First-principles data

When a surface C atom (bonded to 3 H, and to Si of the adsorbate; 0.8 Å below the adsorbate-free surface's top heavy atom) beside reacted SiF4 (split into CH3F3Si (with CH3 from the slab, with no bond to the surface) and F (on Si)) on (101)-oriented α-cristobalite SiO₂ with surface concentrations of 2.4 × 10¹⁴ OSi(CH3)3/cm² and 2.4 × 10¹⁴ OH/cm² (adsorbed at an areal density of 0.61/nm²) is calculated with r2SCAN ΔSCF on r2SCAN+rVV10 geometries (remark: its lab check passed, but had no case like this; one of several forms of this termination; other products may be lower), the C 1s XPS peak position on a binding-energy scale zeroed at the adsorbate-free surface's vacuum level and calibrated with one measured line is 289.57 eV.
We ran HSE06 ΔSCF on r2SCAN+rVV10 geometries on a C atom (in C2H3O2; bonded to 2 O and C) of reacted acetic acid (split into C2H3O2 (on Zr) and H (on O)) on hydroxylated monoclinic ZrO₂(1̄11) surface (4.5 bridging OH/nm²) (adsorbed at an areal density of 0.75/nm²) (remark: its lab check passed, but had no case like this; other products may be lower; less sure, as electrons probably drifted into a level that the hole pulls down) and found that its C 1s XPS peak position on a binding-energy scale zeroed at the adsorbate-free surface's vacuum level and calibrated with one measured line is 293.72 eV.
We ran HSE06 ΔSCF on r2SCAN+rVV10 geometries on a C atom (bonded to 3 H and C) of intact adsorbed EtSH on bare (100)-oriented silicon surface with asymmetric dimers in a primitive (2×2) pattern (adsorbed at an areal density of 0.85/nm²) (remark: its lab check passed, but had no case like this; at best metastable, as a reacted form is lower) and found that its C 1s XPS peak position on a binding-energy scale zeroed at the adsorbate-free surface's vacuum level and calibrated with one measured line is 290.51 eV.
We ran r2SCAN ΔSCF on r2SCAN+rVV10 geometries on a C atom (in C13H17HfO; bonded to 3 H and C; C-C 1.49 Å) of reacted Hf(MeCp)2Me(OMe) (split into C13H17HfO (on Ru) and CH3 (on Ru)) on uncovered (0001) face of ruthenium (adsorbed at an areal density of 0.63/nm²) (remark: its lab check passed, but had no case like this; other products may be lower) and found that its carbon 1s electron binding energy below the Fermi level after calibration against a single experimental peak is 284.95 eV.
When a C atom (bonded to 3 H and N; one of 2 alike) of intact adsorbed HNMe2 on clean NiSi(010) surface (indexed in Pnma with b as the shortest axis) (adsorbed at an areal density of 0.89/nm²) is calculated with r2SCAN ΔSCF on r2SCAN+rVV10 geometries (remark: its lab check passed, but had no case like this; the thin slab distorts; the surface is metastable, as it has a lower form), the carbon 1s electron binding energy below the Fermi level after calibration against a single experimental peak is 286.34 eV.
We ran r2SCAN ΔSCF on r2SCAN+rVV10 geometries on a C atom (in C2H5; bonded to 3 H and C) of reacted GaEt3 (split into C4H10Ga (on O) and C2H5 (on Mo)) on p(2×1)-O/Mo(110) (0.5 ML, threefold hollow) (adsorbed at an areal density of 0.89/nm²) (remark: its lab check passed, but had no case like this; other products may be lower) and found that its carbon 1s electron binding energy below the Fermi level after calibration against a single experimental peak is 284.25 eV.
When a C atom (bonded to 3 H and N, and to Rh of the surface) of intact adsorbed Ta(NMe2)5 on uncovered (111) face of rhodium (adsorbed at an areal density of 1.01/nm²) is calculated with r2SCAN ΔSCF on r2SCAN+rVV10 geometries (remark: its lab check passed, but had no case like this; at best metastable, as a reacted form is lower), the carbon 1s electron binding energy below the Fermi level after calibration against a single experimental peak is 285.22 eV.
We ran r2SCAN ΔSCF on r2SCAN+rVV10 geometries on a C atom (in C13H17HfO; bonded to 3 H and C; C-C 1.50 Å) of the adsorbed product of the step O-H* + Hf(MeCp)2Me(OMe) → O-Hf(MeCp)2(OMe)* + CH4 on hydroxylated α-Al₂O₃(0001) slab carrying 15.3 bridging OH groups per square nanometer of surface (adsorbed at an areal density of 0.73/nm²) (remark: its lab check passed, but had no case like this; the product may have lower forms) and found that its C 1s XPS peak position on a binding-energy scale zeroed at the adsorbate-free surface's vacuum level and calibrated with one measured line is 289.26 eV.
When a C atom (bonded to O and S, and to 2 Ni of the surface) of intact adsorbed COS on clean NiAl(110) slab (adsorbed at an areal density of 1.08/nm²) is calculated with PBEsol ΔSCF on r2SCAN+rVV10 geometries (remark: its lab check passed, but had no case like this; at best metastable, as a reacted form is lower), the carbon 1s electron binding energy below the Fermi level after calibration against a single experimental peak is 285.65 eV.
When a C atom (bonded to 3 C and Ru; C-C 1.42 to 1.50 Å, C-Ru 2.23 Å) of gaseous (2,4-dimethylpentadienyl)(ethylcyclopentadienyl)ruthenium (Ru(EtCp)(dmpd)) (isolated gas-phase molecule) is calculated with PBEsol ΔSCF on r2SCAN+rVV10 geometries (remark: its lab check passed, but lacked some of these elements), the C 1s core-electron binding energy (CEBE) relative to vacuum after calibration to a single measured line is 290.29 eV and the C 1s binding energy shift relative to C bonded to 4 H in gas-phase CH₄ is -0.55 eV.
We ran PBEsol ΔSCF on r2SCAN+rVV10 geometries on a C atom (bonded to H and 2 C; C-C 1.39 Å; the higher in binding energy of 2 such; one of 2 alike) of gaseous aniline (isolated gas-phase molecule) and found that its C 1s core-electron binding energy (CEBE) relative to vacuum after calibration to a single measured line is 290.14 eV and its C 1s binding energy shift relative to C bonded to 4 H in gas-phase CH₄ is -0.70 eV.
When a C atom (in C2H6Al; bonded to 3 H and Al) of reacted AlMe3 (split into C2H6Al (on Al and N) and CH3 (on Al)) on bare AlN(10-10) (coverage 1.08 per nm²) is calculated with PBEsol ΔSCF on r2SCAN+rVV10 geometries (remark: its lab check passed, but had no case like this; other products may be lower), the C 1s XPS peak position on a binding-energy scale zeroed at the adsorbate-free surface's vacuum level and calibrated with one measured line is 288.74 eV.